Calculated properties

SiO2/4H-SiC structure with polar interfaces, C atom (bonded to 1 H at 1.09 Å and 3 Si at 1.99 to 2.01 Å; 3.7 Å from the defect's centre; 0.5 Å into the amorphous SiO2 from the interface at the Si face (0001) of 4H-SiC) at an O vacancy (charge 0; 2.7 Å into the amorphous SiO2 from the interface at the Si face (0001) of 4H-SiC) in a stack by HSE06 (remark: one small model of the interface) → intrinsic-atomic-orbital (IAO) charge of C (ground state) -0.79 e